Q: What does r²SCAN give for (O2)_i in a-InGaO (In:Ga = 1:5) (charge -1, as a superoxide ion, with O bonded to Ga at 2.21 Å, and O bonded to In at 2.27 Å) (remark: a learned potential made the glass)?
A: The d(O–O) is 1.320 Å, the highest harmonic vibrational frequency of the defect atoms (host fixed) is 1186 cm-1 and the mean q_Bader of that O is -0.40 e.

Task: estimate the r²SCAN result for an interstitial O2 molecule in amorphous In-Ga-Zn oxide (In:Ga:Zn = 1:4:1) (charge -1, as a superoxide ion, with O bonded to Ga at 2.17 Å, In at 2.32 Å, and O bonded to Ga at 2.29 Å) (remark: a learned potential made the glass).
Answer: d(O–O) 1.310 Å, highest harmonic vibrational frequency of the defect atoms (host fixed) 1221 cm-1 and mean q_Bader of that O -0.40 e